Simulation summary

[DFT-PBE] Sc5In3N8 in Pmm2, No. 25, +0.8% strain applied along the [010] axis: energy relative to the unstrained cell = 0.497 meV/atom, uniaxial stress, positive in tension = 1.743 GPa
[PET-OMat-S (machine-learned potential)] RuNiGe2 in Pmc2_1, No. 26, (001) biaxial strain, ε = -1.2%: energy relative to the unstrained cell = 2.677 meV/atom, mean in-plane stress, positive in tension = -2.509 GPa
[DFT-PBEsol] Hf2Ti3N5 in C2/m, No. 12, biaxially strained by -2.4% in the (001) plane, cell otherwise fixed (remark: doubtful): energy relative to the unstrained cell = 27.14 meV/atom
[PET-OMat-S (machine-learned potential)] HZO in Pc, No. 7, (010) biaxial strain, ε = +1%: energy relative to the unstrained cell = 3.054 meV/atom, mean in-plane stress, positive in tension = 4.290 GPa
[DFT-PBEsol] cubic cesium tin bromide in Pm-3m, No. 221, (110) biaxial strain, ε = +0.5%: energy relative to the unstrained cell = 0.178 meV/atom, mean in-plane stress, positive in tension = 0.176 GPa
[rigid-ion Morse (force field)] Mg2GeSiO6 in R3, No. 146, under +1.5% shear between [11-20] and [0001]: energy relative to the unstrained cell = 0.433 meV/atom, shear stress = 0.965 GPa
[DFT-PBE] InAlS3 in R3c, No. 161, under +4.5% shear between [11-20] and [0001]: energy relative to the unstrained cell = 3.846 meV/atom, shear stress = 1.363 GPa
[SevenNet-l3i5 (machine-learned potential)] Mg2CdZnO4 in Pm, +2% biaxial strain in the (001) plane, other dimensions held: energy relative to the unstrained cell = 7.612 meV/atom, mean in-plane stress, positive in tension = 4.391 GPa
[PET-OMAD-S (machine-learned potential)] Ti2W2AlC3 in P3m1, +2% uniaxial strain along [0001]: energy relative to the unstrained cell = 3.953 meV/atom, uniaxial stress, positive in tension = 5.458 GPa
[PET-MAD-S 1.6+D3(BJ) (machine-learned potential)] GaAl4As5 in Imm2, +0.5% uniaxial strain along [001]: energy relative to the unstrained cell = 0.129 meV/atom, uniaxial stress, positive in tension = 0.361 GPa
[DFT-PBEsol] MnFe2 in C2/m, +1.5% biaxial strain in the (001) plane, other dimensions held (remark: doubtful): energy relative to the unstrained cell = 8.241 meV/atom
[DFT-PBEsol] Co4GeSi3 in P2_1, No. 4, under +6.75% shear between [100] and [010]: energy relative to the unstrained cell = 18.60 meV/atom, shear stress = 8.029 GPa